DFT-r2SCAN predicts that YSc2Ti3B12 (P6/mmm) has a cell volume per atom of 9.5 Å3/atom.

DFT-r2SCAN predicts that Sn2Zn3K2Sb6 (I-43m, no. 217) has a formation energy per atom of -0.25 eV/atom.

r2SCANh predicts that Ta4TiZrO8N4 (P-1, no. 2) has a net spin moment of 0.00 Bohr magnetons per atom.

DFT-r2SCAN predicts that CdRbCsSiSe4 (Pca21, no. 29) has a G-modulus of 10 GPa and a Young's modulus of 27 GPa.

r2SCAN+U predicts that Co6CaO12 (P-1, no. 2) has a net spin moment of 0.00 Bohr magnetons per atom.

DFT-HSE06 gives Al2Te3 (aluminum telluride) (Imm2, no. 44) a computed band gap of 1.69 eV. When Al2Te3 (phase not stated) is measured, the band gap is 2.4 eV.

Boltzmann equation in PET-MAD, on a structure that the potential relaxed and DFT didn't predicts that CdBe16Pt4Mg3 (P-43m, no. 215) (temperature: 300) has a fraction of the scattering of heat-carrying phonons arising from four-phonon (4ph) processes at 300 K in a Boltzmann transport calculation with a machine learning interatomic potential (MLIP) of 5.4 %, a MFP below which phonons contribute 50% of κ_lat at 300 K (ML potential, BTE) of 64.0 nm, a MLIP lattice thermal conductivity in the a direction at 300 K from the phonon BTE of 8.70 W/(m·K), a b-axis lattice thermal conductivity at 300 K (machine-learned interatomic potential, phonon BTE) of 8.70 W/(m·K) and a lattice thermal conductivity along [001] at 300 K obtained by solving the BTE with MLIP force constants of 8.70 W/(m·K).

Slack's formula on r2SCAN+U's elastic constants predicts that murdochite (Cu6PbO8) has a κ_lat at 300 K from Slack's equation of 2.0 W/(m·K).

DFT-HSE06 predicts that Pd5Ga4O16 (C2/m) has a computed direct gap E_g^dir of 3.23 eV.

DFT-r2SCAN gives Zn3CdSb8O16 (P222, no. 16) a formation energy per atom of -1.42 eV/atom.

r2SCAN+rVV10 gives W4Li2O8I3Br7 (P-1, no. 2) a cell volume per atom of 22.8 Å3/atom.

r2SCAN+U gives Fe2GeO5 (Imm2, no. 44) a maximum on-site magnetic moment of 3.97 Bohr magnetons, a saturation magnetisation μ_0M_s of 0.00 T and an energy of the lowest non-ferromagnetic order relative to the ferromagnetic state of -105 meV per magnetic atom.